First-principles data

1. m-hafnium oxide, La_Hf–Sn_Hf center, charge 0, spin 1/2, about C1 symmetry, nucleus: Hf with 7 O at 2.02 to 2.30 Å, 2.16 Å from the atom with the most spin: DD-PBE0 on HSE06 geometries net spin on the atom (in its Voronoi cell) -0.002 electrons